Simulation summary

* MgB9N(01-12) surface (R-3m, no. 166), terminated by 4 B over 2 B, from the bulk band edges: r2SCAN CBM depth below vacuum 4.48 eV
* Ca3BiO6(11-20) surface (R-3, no. 148), terminated by O over 2 Ca and, on the other side, terminated by O over Ca: r2SCAN mean surface excess energy per unit area 0.81 J/m2, average of the principal surface stresses (mean of both faces, tension positive) -0.1 N/m
* Mg2CrRh5B2 (P4/mbm), neutral B vacancy, B-rich: r2SCAN energy of formation 1.69 eV
* InGaZnO4 (P2/m, no. 10), Sn-vacancy pair (Sn_In–V_Ga), ordered arrangement of the alloy atoms: PBE0 (remark: v_Ga(-2) can rearrange into a lower defect; v_Ga can rearrange into a lower defect) pairing energy ((Sn_In-V_Ga)⁻¹ from Sn_In⁺¹ + V_Ga⁻², positive means attraction) 0.73 eV
* BiCuS2 (Pnma), (102) surface, ending in S over 2 Cu, from the bulk band edges: r²SCAN+rVV10 ionization potential (IP) 4.98 eV
* L12 MnPt3 (Pm-3m, no. 221): r2SCAN site-resolved magnetic moment (Mn) 4.06 μB, site-resolved magnetic moment (Pt) 0.19 μB [observed: ordered moment = 3.6 μB (Cu3Au type, for Mn, 77 K, neutron diffraction and magnetization), ordered moment = 0.26 μB (for Pt, atomically ordered)]
* Sr2Fe2OSe2F2(101) surface (I4/mmm, no. 139), terminated by a half-occupied layer of Fe over Se, from the bulk band edges: r2SCAN CBM depth below vacuum 3.49 eV
* TiCuGe2(001) surface (P4/nmm, no. 129), terminated by 2 Ge over Ti: r2SCAN WF 4.94 eV
* Hf2ZrPtAu2Al3(010) surface (Amm2, no. 38), terminated by Al over ZrPtAl: r2SCAN WF 4.06 eV
* CaPS4 (P-1, no. 2): r²SCAN+rVV10 energy cost of exfoliation per unit area (ΔE_exf) 13.6 meV Å⁻², E_exf 57 meV atom⁻¹, monolayer IP 6.69 eV, χ (monolayer) 3.96 eV
* 4H-SiC, C-P pair (C_Si–P_Si): HSE06 (+1/-1) defect level above the top of the valence band 2.97 eV, (+1/-1) defect level below the bottom of the conduction band 0.17 eV
* CsSm(CO3)2 (C2/c, no. 15), H interstitial (H_i): r²SCAN with HSE06 band edges (remark: 4f levels left out) (+1/-1) defect level above the top of the valence band 3.67 eV, (+1/-1) defect level below the bottom of the conduction band 2.38 eV